With DFT-PBEsol, we obtain for a (100) film of Fe3Ir (about 8 Å thick ({0001} on the underlying hexagonal axes)) (remark: doubtful) a computed band gap of 0.00 eV.

With r2SCAN+SOC, we obtain for CuAu₅Sn₄ (I4) a computed band gap of 0.00 eV.

With hybrid DFT (HSE06), we obtain for the (10-10) surface of Y3Pd2Zn (P-3m1) (4.3 Å film) a computed band gap of 0.00 eV.

With HSE06+D3, we obtain for a 2D form of WMoS₃Se (P2/m) (2 monolayers) a computed band gap of 1.93 eV.

Calculations on Ti₆In₂N (1 1 1) (Fm3̄m) (14.3 Å thick film) with hybrid DFT (HSE06) yield a computed band gap of 0.00 eV.

Calculations on a sheet of TiMoReS6 (Cm) (2 layers) with HSEsol yield a computed band gap of 0.00 eV.

Calculations on ScAgGa (101̄0) (P6̄2m) (6.4 Å thick film) with DFT-PBEsol yield a computed band gap of 0.00 eV.

Calculations on Hg₅S₃Se₂ (C2) with WC yield a computed band gap of 0.00 eV.

Calculations on Ti2Sn (Pnma) with SG4 yield a computed band gap of 0.00 eV.

Calculations on V₄GaGeC₂ (112̄0) (P6̄m2) (4.4 Å thick film) with hybrid DFT (HSE06) yield a computed band gap of 0.00 eV.

Calculations on Cs₃KRb₂S₆ (Imm2) with DD-r2SCANH yield a computed band gap of 4.22 eV.

With hybrid DFT (HSE06), we obtain for Rb₂TeCl₂Br₄ (I4/m) a computed band gap of 2.80 eV.

With DFT (r2SCAN), we obtain for V₃Ru (0 0 1) (Cmcm) (6.3 Å thick film) a computed band gap of 0.00 eV.

Calculations on Y4Ru4Ga (C2/m) with HSEsol yield a computed band gap of 0.00 eV.

Calculations on Ga₂GeO₅ (Cmcm) with hybrid DFT (HSE06) yield a computed band gap of 4.57 eV.

In the lab, Cu4Al3 (monoclinic) shows a band gap of 0 eV (metallic, no gap). Calculations on Cu₄Al₃ (R3m) with DFT (r2SCAN) yield a computed band gap of 0.00 eV.